Calculated properties

We ran B2GP-PLYP-D3(BJ)//ωB97X-D3(BJ) on the gas-phase dissociative ionization e⁻ + SnOBr → SnO + Br⁺ + 2 e⁻ (remark: not checked against measurements) and found that its thermodynamic threshold (T = 0 K) is 12.81 eV.
We ran CCSD(T)//ωB97X-D3(BJ) on the gas-phase dissociative electron attachment e⁻ + iBu → CH3CH(CH)CH3⁻ + H (parent molecule: isobutyl radical) (remark: not checked against measurements) and found that its thermodynamic threshold (T = 0 K) is 3.96 eV.
When the gas-phase dissociative electron attachment e⁻ + SiH(NHMe) → SiH + NHMe⁻ is calculated with B2GP-PLYP-D3(BJ)//ωB97X-D3(BJ) (remark: not checked against measurements), the thermodynamic threshold (T = 0 K) is 3.93 eV.
We ran PBE0-D3(BJ)//ωB97X-D3(BJ) on the gas-phase ion-pair formation e⁻ + Mo(NtBu)F2 → MoF2⁻ + NtBu⁺ (rearranged) + e⁻ (remark: not checked against measurements; a ground state's spin is unsure) and found that its thermodynamic threshold (T = 0 K) is 9.31 eV.
We ran B2GP-PLYP-D3(BJ)//ωB97X-D3(BJ) on the reaction MoOF₃(g) + e⁻ → MoF₃(g) + O⁻(g) (remark: not checked against measurements) and found that its thermodynamic threshold (T = 0 K) is 4.81 eV.
We ran r2SCAN-D4//ωB97X-D3(BJ) on fragmentation of a free NCl molecule into atomic nitrogen and the Cl⁻ anion upon electron capture (remark: not checked against measurements) and found that its thermodynamic threshold (T = 0 K) is -0.55 eV.
We ran CCSD(T)//ωB97X-D3(BJ) on Br⁻ formation from gaseous TaCl₃Br by electron-induced ion-pair dissociation, leaving TaCl₃⁺ (remark: not checked against measurements) and found that its thermodynamic threshold (T = 0 K) is 7.93 eV.
When the reaction SiHCl₂(g) + e⁻ → SiCl₂(g) + H⁻(g) is calculated with r2SCAN-D4//ωB97X-D3(BJ) (remark: not checked against measurements), the thermodynamic threshold (T = 0 K) is 1.53 eV.
When the gas-phase dissociative electron attachment e⁻ + n-C3F7 → C2F4⁻ + CF3 (parent molecule: heptafluoropropyl radical) is calculated with B2GP-PLYP-D3(BJ)//ωB97X-D3(BJ) (remark: not checked against measurements), the thermodynamic threshold (T = 0 K) is 1.79 eV.
When dissociative electron ionisation of an isolated HfCl₃Br molecule into HfCl₂Br⁺, atomic chlorine and 2 outgoing electrons is calculated with r2SCAN-D4//ωB97X-D3(BJ) (remark: not checked against measurements), the thermodynamic threshold (T = 0 K) is 12.95 eV.
We ran r2SCAN-D4//ωB97X-D3(BJ) on the gas-phase dissociative ionization e⁻ + Si(NsBu2) → Si⁺ + NsBu2 + 2 e⁻ (remark: not checked against measurements) and found that its thermodynamic threshold (T = 0 K) is 11.94 eV.
When the gas-phase dissociative electron attachment e⁻ + ReO2(NMe2) → ReO(NMe2)⁻ + O is calculated with B2GP-PLYP-D3(BJ)//ωB97X-D3(BJ) (remark: not checked against measurements), the thermodynamic threshold (T = 0 K) is 6.27 eV.
We ran PBE0-D3(BJ)//ωB97X-D3(BJ) on the gas-phase dissociative ionization e⁻ + AlH(nPr) → AlH + nPr⁺ (rearranged) + 2 e⁻ (remark: not checked against measurements) and found that its thermodynamic threshold (T = 0 K) is 9.04 eV.
When dissociative ionization of gaseous AlFCl₂ into AlFCl + Cl⁺ + 2 e⁻ by electron impact is calculated with ωB97M-V//ωB97X-D3(BJ) (remark: not checked against measurements), the thermodynamic threshold (T = 0 K) is 18.02 eV.
We ran B2GP-PLYP-D3(BJ)//ωB97X-D3(BJ) on the gas-phase dissociative ionization e⁻ + InHMeCl → InHCl⁺ + CH3 + 2 e⁻ (remark: not checked against measurements) and found that its thermodynamic threshold (T = 0 K) is 10.01 eV.
We ran r2SCAN-D4//ωB97X-D3(BJ) on the gas-phase dissociative ionization e⁻ + OsMe4 → OsMe3⁺ + CH3 + 2 e⁻ (remark: not checked against measurements) and found that its thermodynamic threshold (T = 0 K) is 9.84 eV.